Computed values

* ordered La2PtPdAs1.5P0.5 (space group Imm2): r2SCAN mean distance from As to its 3 nearest neighbours 2.535 Å
* SbAs3Se6 (space group Pmc2_1): HSE06+D3 mean distance from As to its 3 nearest neighbours 2.497 Å
* Fr2ZnCdSbAs (space group Cm): PBEsol mean distance from As to its 3 nearest neighbours 2.554 Å, mean distance from Sb to its 3 nearest neighbours 2.710 Å